First-principles data

[PBEsol+SOC] WNi (P4/mmm), on the lattice of WIr: theoretical band gap = 0.00 eV
[GGA-PBEsol] orthorhombic ordered TaSi0.5Ge0.5 (Cmmm): lowest optical phonon at the zone centre (negative if imaginary) = -91.88 cm⁻¹